Simulation summary

We ran OFR2 on Ni5RuTaW (Amm2, No. 38) and found that its calculated band gap is 0.00 eV.